Computed values

Formula; Space group; System; Functional; Remark; Result
anti-CdI2-type Ti2O; P-3m1; (10-10) surface, 5.2 Å film; LDA; -; near-Fermi-level density of states (DOS, window half-width ≈ 0.2 eV) 1.659 states/eV per atom
trigonal K3 Na1 O8 Se1 Te1; No. 156; -; PBEsol; doubtful; hole conductivity effective mass (directional harmonic mean) 3.573 m_e